{"compound": "monoclinic gallium oxide", "system": "S_O, off-site S on a threefold O site with two octahedral Ga neighbors, q = +2", "method": "DFT-HSE06", "d(S–O) for the nearest O atom among the neighbours of S and of its original site [Å]": 1.66, "S–O stretching force constant for the nearest O among the neighbors of S and of its initial site [eV/Å²]": 21.1, "d(S–Ga) for the nearest Ga atom among the neighbours of S and of its original site [Å]": 2.25, "S–Ga stretching force constant for the nearest Ga among the neighbors of S and of its initial site [eV/Å²]": 9.4, "S–Ga distance for the 2nd nearest Ga atom among the neighbors of S and of its initial site [Å]": 2.35, "spring constant for stretching between sulfur and the 2nd closest gallium atom adjacent to it or to its initial position [eV/Å²]": 5.9}